DFT results

| Compound | Symmetry | Case | Theory | Remark | Result | lab value |
|---|---|---|---|---|---|---|
| orthorhombic ordered Zr0.5Ti0.5Ge | Pmn21 | - | GGA-PBE | - | volume per atom 17.6 Å^3/atom | - |
| SnBiSbTe4 | - | sheet, parallel-stacked bilayer with Te directly above non-interfacial Te | LDA | doubtful | ionization potential (IP) 5.02 eV | - |
| hexagonal CrFeCN | P-6m2 | 3:3 superlattice | GGA-PBE | - | net magnetic moment μ 0.69 Bohr magnetons per atom | - |
| orthorhombic TaWCN | Pmm2 | - | LDA | - | density of states N(E) averaged over approximately EF ± 0.4 eV 0.126 states/eV per atom | - |
| tetragonal SnPbSeS | P4/mmm | - | GGA-PBEsol | - | computed energy gap 0.00 eV | - |
| hexagonal Ta4Nb2C3N3 | P-62m | 2:2 superlattice | PET-OMat-S (machine-learned potential) | - | volume per atom 11.3 Å^3/atom | - |
| chalcopyrite CuGaSe2 | - | - | PET-OMAD-S (machine-learned potential) | - | ΔHf -0.45 eV per atom | formation enthalpy = -316.6 kJ/mol |
| SnGeS2 | Cm | - | HSE | - | computed energy gap 0.45 eV | - |
| ordered GaSe0.5S0.5 | - | sheet, bilayer, 180° twist, S above a hollow site | rSCAN | doubtful | ionization potential (IP) 5.77 eV | - |
| BiSbTe3 | - | sheet, parallel-stacked bilayer with Te directly above non-interfacial Te | PBE+D3(BJ) | - | interlayer binding energy of the bilayer 0.474 J/m² | - |
| In4Ga2Sb3As3 | Pmn21 | 2 + 2 superlattice | PET-OMat-S (machine-learned potential) | - | elastic-constant Debye temperature TD 223.9 K | - |
| trigonal VWSi2C4 | P3m1 | 1:1 superlattice | GGA-PBE | - | ΔHf 0.18 eV per atom | - |